Computed values

| Formula | Space group | System | Functional | Density of states within about 0.2 eV of the Fermi level [states/eV per atom] |
|---|---|---|---|---|
| tetragonal Cu3Ag7 | P4/mmm, tetragonal | (101) facet, slab thickness = 8.5 Å | HISS | 0.252 |